The neutral Ag vacancy in Cs5AgO2Te (space group P4/mmm) (36-atom supercell, elemental reference states) was studied in r2SCAN+D4, where its formation energy E_f equals 1.97 eV. The neutral Sc vacancy (15-fold site) in Sc5As3 (space group P6_3/mcm) (48-atom simulation cell, Sc-rich chemical potentials) was studied in r2SCAN+SOC (remark: doubtful: it includes the strain energy of another functional's geometry), where its formation energy E_f equals 2.05 eV. Neutral F in an interstitial position in K2SiH6 (potassium hexahydridosilicate) (space group Fm-3m) (36-atom supercell, elemental reference states) was studied in DFT-HSE06, where its formation energy E_f equals -3.20 eV. Neutral O in an interstitial position in SrPdAg4 (space group P-6m2) (36-atom supercell, elemental reference states) was studied in MACE-MPA-0 (machine-learned potential), where its formation energy E_f equals -1.86 eV. The neutral Ti vacancy (4-fold site) in TiVCSi (space group Pmm2) (32-atom supercell, elemental reference states) was studied in DFT-HSE06 (remark: doubtful: it includes the strain energy of another functional's geometry), where its formation energy E_f equals 3.74 eV. The neutral O vacancy (site 2 of 4) in Ba2MnAs2O8 (space group P-1) (26-atom supercell, elemental reference states) was studied in DFT-r2SCAN, where its formation energy E_f equals 2.53 eV. Within DFT-PBEsol, neutral Sr on the Mg site (site 1 of 3) in SrMg6Al2 (space group P4/mmm) (72-atom supercell, elemental reference states) is found to have a formation energy E_f of 0.73 eV. Within TM, neutral interstitial Si in Zr3Ge2SiN8 (space group Imm2) (28-atom supercell, elemental reference states) (remark: doubtful: it includes the strain energy of another functional's geometry) is found to have a formation energy E_f of -1.42 eV. Within BEEF-vdW, neutral Sb on the As site (site 2 of 4) in Ga8PAs4Sb3 (space group Cm) (32-atom supercell, elemental reference states) (remark: doubtful: it includes the strain energy of another functional's geometry) is found to have a formation energy E_f of 0.64 eV. Neutral Ta on the Eu site in EuTa2O6 (space group P4/mmm) (36-atom supercell, elemental reference states) was studied in DFT-PBEsol, where its formation energy E_f equals 7.16 eV. Within DFT (LDA), the neutral As vacancy (site 1 of 5) in Ga3Al3PAs5 (space group P1) (24-atom supercell, elemental reference states) (remark: doubtful: it includes the strain energy of another functional's geometry) is found to have a formation energy E_f of 3.35 eV. A neutral Se-on-S antisite (site 2 of 3) in a sheet of NbWS3Se (36-atom cell, from the pure elements) was studied in r2SCAN+SOC (remark: doubtful: it includes the strain energy of another functional's geometry), where its formation energy E_f equals 0.43 eV. Within rev-vdW-DF2, a neutral Cd vacancy (site 2 of 7) in Cd7HgS4Se4 (space group P1) (32-atom cell, from the pure elements) (remark: doubtful: it includes the strain energy of another functional's geometry) is found to have a formation energy E_f of 3.51 eV. Within DFT-r2SCAN, neutral C in an interstitial position in Y6GaAs2Se3 (space group C2/m) (36-atom supercell, elemental reference states) is found to have a formation energy E_f of 1.08 eV. Neutral Ti on the Cu site in TiCo4Cu (space group F-43m) (24-atom supercell, elemental reference states) was studied in r2SCAN+rVV10 (remark: doubtful), where its formation energy E_f equals -1.16 eV. The neutral Au vacancy in PtAu (space group P4/nmm) (36-atom simulation cell, Au-rich chemical potentials) was studied in DFT-HSE06 (remark: doubtful: it includes the strain energy of another functional's geometry), where its formation energy E_f equals 0.95 eV.